| Formula | Case | Theory | Remark | log10(θ) at adsorption-desorption equilibrium for the intact molecule, 250 °C, reactions ignored |
|---|---|---|---|---|
| OH-terminated amorphous SiO2 (4.1 OH nm⁻²) | (1,3-cyclohexadiene)(methylcyclopentadienyl)iridium adsorbed on a full inhibitor layer of (dimethylamino)trimethylsilane (bound by SiMe3(NMe2) + H* → SiC3H9* + C2H7N; 2.8 per nm²), surface cell area 1.45 nm², p = 10 Pa | transition-state theory on ωB97M-V//r2SCAN+rVV10 | not checked against measurements; one patch of a glass that a learned potential made; the slab has a lower form; with estimated vibrations | -7.9 |
| OH-terminated amorphous HfO2 (6.7 OH nm⁻²) | (cyclopentadienyl)trimethoxohafnium adsorbed on a full inhibitor layer of butanethiol (bound by BuSH + OH* → C4H9S* + H2O; 3.3 per nm²), surface cell area 1.19 nm², p = 10 Pa | transition-state theory on rev-vdW-DF2//r2SCAN+rVV10 | not checked against measurements; one patch of a glass that a learned potential made; with estimated vibrations | -9.1 |
| bare TiN(100) surface | RuO4 adsorbed on a full inhibitor layer of methanesulfonic acid (bound by MeSO3H → CH3SO3* + ½ H2; 5.6 per nm²), surface cell area 1.78 nm², p = 10 Pa | transition-state theory on optB88-vdW//r2SCAN+rVV10 | not checked against measurements; its electronic state is in doubt; the adsorbed precursor is ionized, so this holds only at about one per cell; with estimated vibrations | -5.0 |
| clean (110) surface of tungsten | tris(methylcyclopentadienyl)yttrium adsorbed on a full inhibitor layer of (dimethylamino)trimethylsilane (bound by SiMe3(NMe2) → SiC5H14N* + ½ H2; 2.0 per nm²), less one molecule per cell,, surface cell area 1.48 nm², p = 10 Pa | transition-state theory on rev-vdW-DF2//r2SCAN+rVV10 | not checked against measurements; with estimated vibrations | 0.0 |